We ran harmonic transition-state theory on RPBE//rev-vdW-DF2 on CH3NC(CH2)NCH3* + O* → CH3NC(CH2)NCH2* + OH* on Ru(10-11) and found that its log10 of the forward rate constant in s⁻¹ at 200 °C, per site at unit coverages is -0.4, its log10 of the forward rate constant in s⁻¹ at 300 °C, per site at unit coverages is 1.9, its log10 of the forward rate constant in s⁻¹ at 400 °C, per site at unit coverages is 3.5 and its common logarithm of the rate constant of the back reaction in s⁻¹ per site, at 300 °C and unit coverages is 5.8.

We ran harmonic transition-state theory on r2SCAN+rVV10//rev-vdW-DF2 on HI* → H* + I* on O-precovered Mo(110) (10.7 O/nm²) (1.12 nm² cell) (remark: the same calculation in rev-vdW-DF2 missed its lab check on clean surfaces' barriers; the layer has a lower arrangement that the search missed; the saddle is mainly another motion than the bond's breaking) and found that its log₁₀ of the forward rate constant kf (s⁻¹) at 200 °C is 10.2, its log₁₀ of the forward rate constant kf (s⁻¹) at 300 °C is 10.7 and its log₁₀ of the forward rate constant kf (s⁻¹) at 400 °C is 11.1.

When the reaction Rh(Cp)* → Rh(cyclo[CCHCHCHCH])* + H* on Rh(211) is calculated with harmonic transition-state theory on rev-vdW-DF2 (remark: this method missed its lab check on barriers), the log₁₀ of the forward rate constant kf (s⁻¹) at 200 °C is 4.2, the log₁₀ of the forward rate constant kf (s⁻¹) at 300 °C is 5.8, the log₁₀ of the forward rate constant kf (s⁻¹) at 400 °C is 7.0 and the common logarithm of the rate constant of the back reaction in s⁻¹ per site, at 300 °C and unit coverages is 6.0.

We ran harmonic transition-state theory on rev-vdW-DF2 on the elementary step Cu(CH3CH(CH3)NC(CH3)NC(CH3)CH3)(ads) → Cu(ads) + CH3CH(CH3)NC(CH3)NC(CH3)CH3(ads) on the Cu(111) surface (remark: this method missed its lab check on barriers) and found that its log₁₀ of the forward rate constant kf (s⁻¹) at 200 °C is -0.9, its log₁₀ of the forward rate constant kf (s⁻¹) at 300 °C is 1.1, its log₁₀ of the forward rate constant kf (s⁻¹) at 400 °C is 2.5 and its common logarithm of the rate constant of the back reaction in s⁻¹ per site, at 300 °C and unit coverages is 10.3.